Calculated properties

When LiTl3Mo2O8 (P63mc) is calculated with DFT (r2SCAN), the formation energy from the elements is -1.84 eV per atom.